First-principles data

Calculations on Ru5Ni in R32 with PET-OMat-S (machine-learned potential) yield a minimum optical phonon frequency ω_min at the Γ point (imaginary modes negative) of 144.6 cm-1. With DFT-PBEsol, we obtain for YBO2Se in Cmc21 a minimum optical phonon frequency ω_min at the Γ point (imaginary modes negative) of 74.85 cm-1.